DFT results

interstitial H near the SiO$_{2}$ interfaces with the +c and −c polar faces of 4H-SiC (interface model 3), 2.3 Å into the 4H-SiC from interface 2, the C face, (000-1), of 4H-SiC against SiO2, bonded to 1 C at charge +1, bonded to 3 Si at charge -1 | HSE (remark: one site in one model; a metastable level; its depth differs with its charge; this method missed its lab check; includes rebonding) | E$_{vert}$(-1 → 0) − E$_{V}$ in 4H-SiC: 0.66 eV | structural relaxation energy after vertical charging, q = -1 to q = 0: 0.81 eV | offset ΔQ of the potential energy minima in the configuration coordinate diagram, 0/-1: 6.9 amu^½ Å